Ba-doped polar orthorhombic Hf0.5Zr0.5O2 (Pca2₁) with Ba on 6.25% of cation sites and charge-compensating vacancies on 3.12% of O sites ((001) film, biaxial strain ε = +2%, one Hf15Zr15Ba2O62 quasirandom cell, lowest-lying unconstrained +P to −P path found, 32 f.u.) was studied in r2SCAN+rVV10 (remark: not checked against measurements), where its polarization reversal barrier equals 36.1 meV per formula unit.